DFT results

When rhombohedral MgIr8Al7 (R-3m) is calculated with Ziman's formula (on r²SCAN's electron-phonon coupling, with PBEsol's spin-orbit correction), the temperature coefficient of the phonon-limited resistivity at room temperature (r2SCAN, with any spin-orbit correction) is 0.406 % per K. When trigonal ScHfTiN3 (P3m1) (spin-orbit: if heavy) is calculated with Ziman's formula (on r²SCAN's electron-phonon coupling, with PBEsol's spin-orbit correction), the temperature coefficient of the phonon-limited resistivity at room temperature (r2SCAN, with any spin-orbit correction) is 0.436 % per K. We ran Ziman's formula (on r²SCAN's electron-phonon coupling, with PBEsol's spin-orbit correction) on orthorhombic Ta5Mo4B2 (Cmmm) (spin-orbit: if heavy) and found that its temperature coefficient of the phonon-limited resistivity at room temperature (r2SCAN, with any spin-orbit correction) is 0.382 % per K. We ran Ziman's formula (on r²SCAN's electron-phonon coupling, with PBEsol's spin-orbit correction) on ScPd2Au (P4/mmm) (spin-orbit: if heavy) and found that its temperature coefficient of the phonon-limited resistivity at room temperature (r2SCAN, with any spin-orbit correction) is 0.354 % per K. We ran Ziman's formula (on r²SCAN's electron-phonon coupling, with PBEsol's spin-orbit correction) on tetragonal Ac2Cd3Al5 (P-4m2) (spin-orbit: if heavy) and found that its temperature coefficient of the phonon-limited resistivity at room temperature (r2SCAN, with any spin-orbit correction) is 0.364 % per K. We ran Ziman's formula (on r²SCAN's electron-phonon coupling, with PBEsol's spin-orbit correction) on SrAuIn6 (P4/mmm) and found that its temperature coefficient of the phonon-limited resistivity at room temperature (r2SCAN, with any spin-orbit correction) is 0.341 % per K. When Rh5Ga5Sb (P3m1) (spin-orbit: if heavy) is calculated with Ziman's formula (on r²SCAN's electron-phonon coupling, with PBEsol's spin-orbit correction), the temperature coefficient of the phonon-limited resistivity at room temperature (r2SCAN, with any spin-orbit correction) is 0.354 % per K. We ran Ziman's formula (on r²SCAN's electron-phonon coupling, with PBEsol's spin-orbit correction) on rhombohedral LaThAs2 (R-3m) (spin-orbit: if heavy) and found that its temperature coefficient of the phonon-limited resistivity at room temperature (r2SCAN, with any spin-orbit correction) is 0.354 % per K.